DFT results

compound, symmetry, theory, result
Ba2AgZn4Ge3, P-4m2, r2SCAN meta-GGA, d_NN(Zn–Ge) 2.58 Å; d_NN(Ag–Zn) 2.64 Å; d_NN(Ba–Ge) 3.43 Å
NiRhGe2, Pmc21, r2SCAN meta-GGA, d_NN(Ni–Ge) 2.37 Å; d_NN(Rh–Ge) 2.41 Å
Sr2GaAlS5, Cmc21, r2SCAN meta-GGA, d_NN(Ga–S) 2.22 Å; d_NN(Al–S) 2.25 Å; d_NN(Sr–S) 2.97 Å
LiZrSbS4, Imma, r2SCAN meta-GGA, d_NN(Li–S) 2.47 Å; d_NN(Zr–S) 2.56 Å; d_NN(Sb–S) 2.71 Å
HfRu3Al2, P4/mmm, r2SCAN meta-GGA, d_NN(Ru–Al) 2.62 Å; d_NN(Hf–Ru) 2.73 Å
CrAl3, Pmmn, r2SCAN meta-GGA, nearest-neighbour Al–Al distance 2.67 Å; d_NN(Cr–Al) 2.69 Å
Ti5AgAl4, P4/mmm, r2SCAN meta-GGA, nearest-neighbour Ag–Ag distance 2.82 Å; nearest-neighbour Al–Al distance 2.82 Å; nearest-neighbour Ti–Ti distance 2.82 Å
K2UOs3O12, C2, r2SCAN meta-GGA, d_NN(Os–O) 1.86 Å; d_NN(U–O) 2.06 Å; d_NN(K–O) 2.81 Å
Ca8GaGe2, C2/m, r2SCAN meta-GGA, d_NN(Ca–Ge) 3.00 Å; d_NN(Ca–Ga) 3.09 Å
Y3CuAu3, Imm2, r2SCAN meta-GGA, d_NN(Cu–Au) 2.47 Å; nearest-neighbour Au–Au distance 2.84 Å; d_NN(Y–Cu) 2.85 Å; d_NN(Y–Au) 2.97 Å
KPuGeSe4, P21, r2SCAN+rVV10, d_NN(Ge–Se) 2.33 Å; d_NN(Pu–Se) 2.96 Å; d_NN(K–Se) 3.32 Å
Hf3Mn2Ir, P4/mmm, r2SCAN meta-GGA, d_NN(Hf–Mn) 2.70 Å; d_NN(Hf–Ir) 2.82 Å
C9H7BrN2O4, P21, r2SCAN+rVV10, d_NN(C–Br) 1.90 Å
LaAu6, C2/c, r2SCAN meta-GGA, nearest-neighbour Au–Au distance 2.76 Å; d_NN(La–Au) 3.18 Å
YMn2Al, Pmc21, r2SCAN meta-GGA, nearest-neighbour Mn–Mn distance 2.49 Å; d_NN(Mn–Al) 2.64 Å; d_NN(Y–Mn) 2.93 Å
Y3ZnAl2, P-3m1, r2SCAN meta-GGA, d_NN(Y–Al) 3.09 Å; d_NN(Y–Zn) 3.09 Å
BiIn2Se4, I4/m, r2SCAN+rVV10, d_NN(In–Se) 2.62 Å; d_NN(Bi–Se) 2.96 Å
Sr3Ag8, Immm, r2SCAN meta-GGA, nearest-neighbour Ag–Ag distance 2.72 Å; d_NN(Sr–Ag) 3.36 Å
AuSb, Cmcm, r2SCAN+rVV10, d_NN(Au–Sb) 2.73 Å
Ir8PdZnB6, Pmmm, r2SCAN meta-GGA, d_NN(Ir–B) 2.11 Å; d_NN(Ir–Zn) 2.79 Å; nearest-neighbour Pd–Pd distance 2.79 Å
LaScMn2Si2C, Cm, r2SCAN meta-GGA, d_NN(Mn–C) 1.90 Å; d_NN(Mn–Si) 2.41 Å; d_NN(Sc–C) 2.45 Å; nearest-neighbour Si–Si distance 2.46 Å; d_NN(La–C) 2.72 Å
C2H10AlN, P21/c, r2SCAN+rVV10, d_NN(N–H) 1.03 Å; d_NN(H–C) 1.09 Å; d_NN(H–Al) 1.61 Å
Mg2Rh4In2B, I4/mmm, r2SCAN meta-GGA, d_NN(Rh–B) 2.02 Å; d_NN(Mg–B) 2.28 Å; d_NN(Rh–In) 2.85 Å
Ca12Ag6Al, Im-3, r2SCAN meta-GGA, nearest-neighbour Ag–Ag distance 2.73 Å; d_NN(Ca–Ag) 2.96 Å; d_NN(Ca–Al) 3.59 Å
BaPdAlSi2, I-4m2, r2SCAN meta-GGA, d_NN(Al–Si) 2.57 Å; d_NN(Pd–Si) 2.57 Å; d_NN(Ba–Si) 3.33 Å
Cs3NdHo2Se6, C2/m, r2SCAN+rVV10, d_NN(Ho–Se) 2.87 Å; d_NN(Nd–Se) 2.96 Å; d_NN(Cs–Se) 3.52 Å
BaPtCu, P-6m2, r2SCAN meta-GGA, d_NN(Pt–Cu) 2.51 Å; d_NN(Ba–Pt) 3.38 Å
TlNpSbO6, Imma, r2SCAN+U, d_NN(Sb–O) 1.97 Å; d_NN(Np–O) 2.04 Å; d_NN(Tl–O) 2.66 Å
KTaTeO6, P-31c, r2SCAN meta-GGA, d_NN(Te–O) 1.93 Å; d_NN(Ta–O) 2.00 Å; d_NN(K–O) 2.78 Å
NbP2NCl12, C2/c, r2SCAN+rVV10, d_NN(P–N) 1.55 Å; d_NN(P–Cl) 1.96 Å; d_NN(Nb–Cl) 2.36 Å
CaAl2Cl8, I41/acd, r2SCAN+rVV10, d_NN(Al–Cl) 2.13 Å; d_NN(Ca–Cl) 2.77 Å
Cs2Nd2PaSe6, C2/m, r2SCAN+rVV10, d_NN(Pa–Se) 2.87 Å; d_NN(Nd–Se) 2.96 Å; d_NN(Cs–Se) 3.61 Å